First-principles data

1. isolated neutral In–Pt atom pair, lowest-energy state found, classical scattering from the repulsive branch, as a function of c.m. collision energy: scalar-relativistic CCSD(T) (remark: not checked against measurements) diffusion cross section at 100 eV 5.64 Å², diffusion cross section at 300 eV 3.72 Å²
2. isolated neutral Zn–Ba atom pair, lowest-energy state found, classical scattering from the repulsive branch, as a function of c.m. collision energy: scalar-relativistic CCSD(T) (remark: not checked against measurements) diffusion cross section at 100 eV 4.68 Å², diffusion cross section at 300 eV 2.91 Å², diffusion cross section at 1000 eV 1.64 Å², diffusion cross section at 3000 eV 0.864 Å²
3. an isolated pair of neutral Si and Ti atoms, lowest electronic state found, classical scattering by the repulsive part of the potential, by centre-of-mass energy: scalar-relativistic MP2 (remark: not checked against measurements; less sure, as one determinant describes the pair poorly) diffusion cross section at 100 eV 3.15 Å², diffusion cross section at 300 eV 1.83 Å², diffusion cross section at 1000 eV 0.807 Å², diffusion cross section at 3000 eV 0.359 Å²
4. isolated neutral Cl–Zn atom pair, lowest-energy state found, classical scattering from the repulsive branch, as a function of c.m. collision energy: scalar-relativistic ωB97M-V (remark: not checked against measurements) diffusion cross section at 100 eV 3.20 Å², diffusion cross section at 300 eV 1.87 Å², diffusion cross section at 1000 eV 0.986 Å², diffusion cross section at 3000 eV 0.471 Å²
5. an isolated pair of neutral Mg and Xe atoms, lowest electronic state found, classical scattering by the repulsive part of the potential, by centre-of-mass energy: scalar-relativistic CCSD(T) (remark: not checked against measurements) diffusion cross section at 100 eV 4.23 Å², diffusion cross section at 300 eV 2.38 Å², diffusion cross section at 1000 eV 1.19 Å², diffusion cross section at 3000 eV 0.556 Å²
6. isolated neutral Mo–Ir atom pair, lowest-energy state found, classical scattering from the repulsive branch, as a function of c.m. collision energy: scalar-relativistic MP2 (remark: not checked against measurements; far from CCSD(T), as second order isn't enough) diffusion cross section at 100 eV 4.78 Å², diffusion cross section at 300 eV 3.29 Å², diffusion cross section at 1000 eV 1.97 Å², diffusion cross section at 3000 eV 1.11 Å²
7. isolated neutral Cd–Tl atom pair, lowest-energy state found, classical scattering from the repulsive branch, as a function of c.m. collision energy: scalar-relativistic LDA (remark: not checked against measurements) diffusion cross section at 100 eV 5.82 Å², diffusion cross section at 300 eV 3.83 Å², diffusion cross section at 1000 eV 2.20 Å², diffusion cross section at 3000 eV 1.24 Å²
8. isolated neutral Te–I atom pair, lowest-energy state found, classical scattering from the repulsive branch, as a function of c.m. collision energy: scalar-relativistic PBE0 (remark: not checked against measurements) diffusion cross section at 100 eV 6.13 Å², diffusion cross section at 300 eV 3.86 Å², diffusion cross section at 1000 eV 2.16 Å², diffusion cross section at 3000 eV 1.15 Å²
9. an isolated pair of neutral Ar and Hg atoms, lowest electronic state found, classical scattering by the repulsive part of the potential, by centre-of-mass energy: scalar-relativistic LDA (remark: not checked against measurements) diffusion cross section at 100 eV 4.53 Å², diffusion cross section at 300 eV 2.77 Å², diffusion cross section at 1000 eV 1.51 Å², diffusion cross section at 3000 eV 0.780 Å²
10. an isolated pair of neutral Si and Rh atoms, lowest electronic state found, classical scattering by the repulsive part of the potential, by centre-of-mass energy: scalar-relativistic ωB97M-V (remark: not checked against measurements) diffusion cross section at 100 eV 3.57 Å², diffusion cross section at 300 eV 2.24 Å², diffusion cross section at 1000 eV 1.13 Å², diffusion cross section at 3000 eV 0.545 Å²
11. isolated neutral Ni–Rh atom pair, lowest-energy state found, classical scattering from the repulsive branch, as a function of c.m. collision energy: scalar-relativistic MP2 (remark: not checked against measurements; less sure, as one determinant describes the pair poorly; far from CCSD(T), as second order isn't enough) diffusion cross section at 100 eV 3.80 Å², diffusion cross section at 300 eV 2.45 Å², diffusion cross section at 1000 eV 1.39 Å², diffusion cross section at 3000 eV 0.761 Å²
12. isolated neutral Zr–Te atom pair, lowest-energy state found, classical scattering from the repulsive branch, as a function of c.m. collision energy: scalar-relativistic ωB97M-V (remark: not checked against measurements) diffusion cross section at 100 eV 5.65 Å², diffusion cross section at 300 eV 3.48 Å², diffusion cross section at 1000 eV 1.89 Å², diffusion cross section at 3000 eV 1.02 Å²